DFT results

F_O defect in amorphous InGaZnO4 with a low mass density of 5.53 g cm⁻³, mean over sites by HSE06 hybrid DFT (remark: a learned potential made the glass; not checked against measurements) => reaction energy for filling the oxygen vacancy with ½F2 (charge state 0 → +1, Fermi level at the CBM, negative if favorable) -4.27 eV, reaction energy for filling the oxygen vacancy with ½F2 (charge state +2 → +1, Fermi level at the CBM, negative if favorable) -4.58 eV